DFT results

PET-OMat-S (machine-learned potential) run on Li₂ZnMnO₄ in P6̄m2 finished: elastic constant C44 = 56.07 GPa
PBE run on Ta₂Nb₃C₅ in P6̄m2 finished: energy of formation = -0.24 eV/atom
LDA run on cubic sodium tetraselenophosphate finished: energy of formation = -0.79 eV/atom
EAM (force field) run on 2H-silver, biaxially strained by -3% in the (0001) plane, cell otherwise fixed (remark: without LO-TO splitting) finished: top optical phonon = 184 cm-1